Simulation summary

| crystal | space group | system | method | remark | result |
|---|---|---|---|---|---|
| iron trigallide (FeGa$_{3}$) | P4$_{2}$/mnm, no. 136 | (001) in-plane biaxial strain of +2% | GGA-PBE | doubtful | conduction-band effective mass 1.14 m₀ |
| Ga2PAs | Cm | -0.8% uniaxial strain along [001] | GGA-PBEsol | - | volume 21 Å3/atom |
| Sn5Ge3Pb4 | P3m1 | - | LDA | - | calculated band-gap energy 0.0 eV |
| ruthenium cobalt silicide RuCo$_{4}$Si$_{10}$ | I4/mmm, no. 139 | - | GGA-PBE | - | volume 13 Å3/atom |
| MoRu$_{3}$ intermetallic | Imm2, no. 44 | uniaxial strain ε = +1.5% along [001] | PET-OMat-S (machine-learned potential) | - | energy relative to the unstrained structure 3.440 meV per atom; stress along the uniaxial loading direction (positive for tension) 5.152 GPa |
| TaMnCoAl intermetallic | F$\bar{4}$3m, no. 216 | - | SevenNet-0 (machine-learned potential) | - | volume 13 Å3/atom |
| Ca$_{3}$SbPO$_{8}$ | R3m, no. 160 | lattice parameters set to Ca$_{3}$AsPO$_{8}$ values | LAK | doubtful | orientationally averaged effective hole mass (harmonic average) 2.155 m₀ |
| cadmium magnesium tungsten oxide CdMgW$_{2}$O$_{8}$ | P2, no. 3 | - | SevenNet-0 (machine-learned potential) | - | Voigt–Reuss–Hill shear modulus 44.96 GPa; Young's modulus E in the Hill approximation 120.1 GPa; ν$_{H}$ 0.336; longitudinal wave speed c$_{L}$ in a polycrystal 5.080 km s⁻¹; transverse acoustic velocity v$_{T}$ in polycrystalline form 2.526 km s⁻¹; Debye temperature derived from elastic moduli 364.4 K |